{"compound": "Be3ZnO4 (beryllium zinc oxide)", "space_group": "Amm2, orthorhombic", "method": "DFT-PBE", "E_f [eV/atom]": -2.3}
{"compound": "intermetallic Pt2Pd2AlZn3", "space_group": "Fmm2, orthorhombic", "method": "DFT-PBEsol", "E_f [eV/atom]": -0.7}
{"compound": "intermetallic Fe4Co", "space_group": "C2/m, monoclinic", "method": "PET-OMat-S (machine-learned potential)", "E_f [eV/atom]": 0.1}
{"compound": "KCuMnS2", "space_group": "I-4m2", "method": "DFT-PBEsol", "E_f [eV/atom]": -0.7}
{"compound": "wurtzite InSb", "method": "DFT-PBE", "E_f [eV/atom]": -0.1, "measured": "InSb (cubic, F-43m): formation enthalpy = -30.5 kJ/mol (298 K)"}
{"compound": "tetragonal SrHfO3", "space_group": "I4/mcm", "method": "DFT-PBE", "E_f [eV/atom]": -3.3, "measured": "SrHfO3 (Pnma): formation enthalpy = -426.26 kcal/mol (298 K)"}
{"compound": "MgY2Se4 spinel", "method": "DFT-r2SCAN", "remark": "doubtful: it includes the strain energy of another functional's geometry", "E_f [eV/atom]": -2.0}
{"compound": "NiWO4", "space_group": "P2/c", "method": "revPBE", "remark": "doubtful: it includes the strain energy of another functional's geometry", "E_f [eV/atom]": -1.6, "measured": "formation enthalpy = -1128.4 kJ/mol (298 K)"}
{"compound": "ferroelectric NbLiO3", "space_group": "R3c, rhombohedral", "method": "DFT (LDA)", "remark": "doubtful: it includes the strain energy of another functional's geometry", "E_f [eV/atom]": -3.0, "measured": "formation enthalpy = -1365.2 kJ/mol (hexagonal, 298 K)"}
{"compound": "Cs3HF2", "space_group": "Immm, orthorhombic", "method": "SevenNet-l3i5 (machine-learned potential)", "E_f [eV/atom]": -1.8}
{"compound": "CdMnTe2 (cadmium manganese telluride)", "space_group": "P3m1, trigonal", "method": "DFT-PBEsol", "remark": "not the ground state", "E_f [eV/atom]": -0.1}
{"compound": "Li2CrO3", "space_group": "Cc", "method": "DFT-r2SCAN", "remark": "doubtful: it includes the strain energy of another functional's geometry", "E_f [eV/atom]": -2.2}
{"compound": "Sn3GeS2Se6", "system": "two-dimensional crystal", "method": "DFT-r2SCAN", "remark": "doubtful: it includes the strain energy of another functional's geometry", "E_f [eV/atom]": -0.4}
{"compound": "Hf2ZrTiO8 (hafnium zirconium titanium oxide)", "space_group": "Pmm2, orthorhombic", "method": "DFT-PBE", "E_f [eV/atom]": -3.3}
{"compound": "W2MoCrN4 (tungsten molybdenum chromium nitride)", "space_group": "P-3m1, trigonal", "method": "DFT-PBEsol", "remark": "doubtful", "E_f [eV/atom]": -0.6}
{"compound": "W2CoB2 (tungsten cobalt boride)", "space_group": "Immm, orthorhombic", "method": "PET-OMat-S (machine-learned potential)", "E_f [eV/atom]": -0.5}